Computed values

NaTi2O3 in P-3m1, -3.6% uniaxial strain along [11-20], other dimensions held by PBE => calculated band gap 0.00 eV
Cd4PTe2Br in Pmm2, +0.8% uniaxial strain along [100] by GLLB-SC => mean electron effective mass 0.11 electron masses